W at the Σ3 (112)[1-10] symmetric tilt grain boundary in fcc Rh (one solute atom per 0.71 nm²) was studied in RPBE (remark: the same calculation in r2SCAN missed its lab check), where its ΔE_seg for the most stable segregation site, bulk Rh substitutional reference (negative = attractive) equals 0.06 eV.
Cu at the coincidence interface of Rh(111) with O-terminated α-quartz SiO2(0001) (one solute atom per 0.81 nm², matched at 13:4 surface cells, rotated by 13.9°, SiO2 strained by -1.5% and -1.5%) was studied in PBEsol (remark: not checked against measurements; an idealized interface, with no sites tried inside the SiO2), where its ΔE_seg for the most stable segregation site, bulk Rh substitutional reference (negative = attractive) equals -0.63 eV.
Co at the Rh(111)/TaN(0001) coincidence interface with Ta-terminated WC-type TaN (Γ = 1/1.00 atoms/nm², 16:13 interface supercell, twisted by 13.9°, TaN lattice strained 1.5% and 1.5%) was studied in r2SCAN (remark: not checked against measurements; an idealized interface, with no sites tried inside the TaN), where its ΔE_seg for the most stable segregation site, bulk Rh substitutional reference (negative = attractive) equals -0.03 eV.
Within r2SCAN, zinc at the coincidence-lattice interface of rhodium (111) with the titanium-terminated (111) face of TiN (solute on the most compressed Rh site, one per 1.00 nm², 16:13 cell match, 13.9° rotation, TiN strain -0.4% and -0.4%) (remark: not checked against measurements; an idealized interface, with no sites tried inside the TiN) is found to have a segregation energy from substitutional solution in bulk rhodium (negative when the solute is bound) of -0.06 eV.